Q: What does HSE06 give for an O monovacancy in alpha-Ga2O3 (remark: further charges may be stable)?
A: The transition level ε(0/2+) measured from the VBM is 3.24 eV and the transition level ε(0/2+) measured down from the CBM is 1.38 eV.

Q: What does r2SCAN with HSE06 band edges give for a Zn-on-S antisite in Zn3BeS4 (space group I-42m)?
A: The transition level ε(+/2+) measured from the VBM is 1.85 eV, the transition level ε(+/2+) measured down from the CBM is 2.15 eV, the transition level ε(0/+) measured from the VBM is 2.15 eV, the donor ionization energy (0/+) is 1.85 eV, the acceptor ionization energy (−/0) is 2.88 eV and the transition level ε(−/0) measured down from the CBM is 1.12 eV.